Calculated properties

## hexagonal AlHfTi [P6₃/mmc]
HSE06 results
volume per atom: 18.3 Å^3/atom

## trigonal Ge₄SSn₂Te₅ [P3m1]
MACE-MPA-0 (machine-learned potential) results
volume per atom: 28.9 Å^3/atom

## Ru6CoNi3 [P4mm], -2.4% biaxial strain in the (001) plane
PET-OMat-S (machine-learned potential) results
volume per atom: 12.4 Å^3/atom

## tetragonal CuO₃Sn₂ [P4mm], uniaxial strain ε = +0.75% along [110]
rev-vdW-DF2 results
volume per atom: 16.3 Å^3/atom

## tetragonal FePTa₄ [P4/mcc], -1.2% (001) biaxial strain
SevenNet-l3i5 (machine-learned potential) results
volume per atom: 15.8 Å^3/atom

## cubic AgPd₂Zn [Fm3̄m], starting from the Fm-3m structure
LDA results
volume per atom: 14.3 Å^3/atom

## PdAu [Pm-3m]
LDA results
volume per atom: 15.4 Å^3/atom

## monoclinic CoPSe₄ [C2/m]
rev-vdW-DF2 results
volume per atom: 19.8 Å^3/atom

## tetragonal GeNb₂ [I4/mmm]
MS0 results
volume per atom: 16.8 Å^3/atom

## hexagonal Au₃Nb₄ [P6/mmm]
PBEsol results
volume per atom: 17.4 Å^3/atom

## Ta2NbRe4 [C2/m]
optB86b-vdW results
volume per atom: 16.0 Å^3/atom

## tetragonal CH₄N₂Se [P4̄2₁m], +2% (001) biaxial strain
HSE06+D3 results
volume per atom: 14.5 Å^3/atom